Calculated properties

## Ca2CdZn3Te6 [P3m1]
PBEsol results
E_form: -0.66 eV per atom

## tetragonal MoCu6Zn [P4/mmm]
PBEsol results
E_form: 0.18 eV per atom

## trigonal YGa2Si2 [P-3m1]
r2SCAN+rVV10 results
E_form: -0.36 eV per atom

## rhombohedral Zn3GaAlO6 [R3m]
BEEF-vdW results
E_form: -1.85 eV per atom

## trigonal Sn4ZrS4Se6 [P3m1]
LDA results
remark: doubtful: it includes the strain energy of another functional's geometry
E_form: -0.61 eV per atom

## tetragonal Ba2VO4 [I4/mmm]
r2SCAN results
E_form: -2.95 eV per atom

## cubic CsBaHgSb [F-43m]
LDA results
E_form: -0.62 eV per atom

## trigonal InGa2AsSb2 [P3m1]
BEEF-vdW results
E_form: -0.14 eV per atom

## monoclinic CsRbH4N2 [Pm]
LDA results
E_form: -0.58 eV per atom

## orthorhombic TiPt2 [Cmcm]
r2SCAN results
E_form: -0.93 eV per atom

## cubic SnTiF6 [Fm-3m]
PBEsol results
E_form: -2.99 eV per atom

## tetragonal W2SO5 [P4mm]
r2SCAN results
E_form: -1.93 eV per atom

## In3AlAsSb3 [R3m]
r2SCAN results
E_form: -0.27 eV per atom

## rhombohedral ordered Mg0.5Hg0.5S [R3m]
r2SCAN results
E_form: -0.91 eV per atom

## rhombohedral MgSiSe3 [R-3]
rMS-RPBEl results
E_form: -0.56 eV per atom

## trigonal Ga2AlPAs2 [P3m1]
HSE06 results
E_form: -0.55 eV per atom